According to PBEsol, the (110) face of niobium (Nb) (Im-3m, No. 229) (9.3 Å thick film) has a mean distance to the closest neighbouring atom of 2.744 Å, a separation of the film's two opposite outermost atomic planes of 6.740 Å and a separation of the closest pair of atoms of 2.744 Å.
At the PBE+D3(BJ) level, a sheet of Ga2TeSe (R3m) (2 layers) shows a cleavage energy of 0.33 J/m2.
At the rev-vdW-DF2 level, the (100) surface of PtGe4 (P4/nbm) (12.0 Å film) shows an E_surf of 0.96 J/m2.
According to r²SCAN, a neutral Mo-on-S antisite defect (MoS) in Mo2SSe2Te (P3m1, No. 156) (supercell size: 24 atoms, reference: pure elements) (remark: doubtful: it includes the strain energy of another functional's geometry) has a defect formation energy of 4.96 eV.
At the PBE level, Na on the Ca site (NaCa) in dicalcium germanide (Ca2Ge) (I4/mmm, No. 139) (1-in-16 doping, with +1.5% equibiaxial strain parallel to (001)) shows an energy of substitution of 1.32 eV.
At the revPBE+D3(BJ) level, ordered CdTe0.75Se0.25 (P-43m, No. 215) shows a cell volume per atom of 32.6 Å³ per atom.
At the PET-MAD-S 1.6+D3(BJ) (machine-learned potential) level, Cu2WS2Se2 (Fmm2, No. 42) shows a compression modulus of 30 GPa.
At the PBE level, an atomically thin sheet of Pt2S2SeTe (P3m1, No. 156) (1 monolayer) (remark: doubtful) shows an ionisation energy of 5.50 eV.
At the HSEsol level, Zn4Se2TeS (I-42m, No. 121) shows a calculated max. energy gap near EF of 2.277 eV and a calculated HOMO-LUMO energy gap ΔEHL of 2.277 eV.
At the r²SCAN level, ThGeTe (I4/mmm, No. 139) shows a unit-cell parameter a of 4.227 Å and a c lattice constant of 18.43 Å.
At the PBEsol level, a neutral Y vacancy defect (VY) in Y2GeSiO7 (Cm, No. 8) (periodic cell with 33 atoms) shows a largest local spin magnetic moment μ_spin of 0.420 μB.
At the SevenNet-0 (machine-learned potential) level, a neutral O vacancy (next to 2 Al and 2 In) in InAlO3 (R32) (40-atom cell, from the pure elements) shows a defect formation energy of 3.39 eV.
According to PBE, Sb2AsPO10 (C2, No. 5) has an enthalpy of formation of -1.44 eV atom⁻¹.
At the r²SCAN level, the (11-20) surface of Li2SnN2 (P-3m1) (9.8 Å film) shows a calculated min. direct gap of 1.189 eV.
At the HSE06@PBE level, the (11-20) surface of InGaP2 (P3m1) (8.1 Å film) shows a calculated band gap of 2.32 eV. Experiment gives bulk InGaP2 (phase not stated) a band gap of 1.8 eV.
At the optB88-vdW level, an atomically thin sheet of InGaSSe (P3m1, No. 156) (1 monolayer) (remark: doubtful) shows an electron affinity of 4.57 eV.